Formula & Case & Theory & Remark & Quadrupole coupling C_Q of ²H [MHz] & Field-gradient asymmetry η \\
\hline
amorphous phase of InGaZnO4 (270 K/ps quench) & H atom (of a hydroxyl; nearest O at 0.972 and 2.10 Å; its O has Zn at 2.04 Å (which has 5 O), In at 2.22 Å (6 O)) at interstitial H (charge +1; as a hydroxyl; nearest metals Zn at 2.5 Å, Ga at 2.6 Å, In at 2.6 Å, Zn at 2.9 Å and In at 3.1 Å) & LAK on r2SCAN geometries & such values missed their lab check, which had only other elements; a learned potential made the glass & 0.279 & 0.04 \\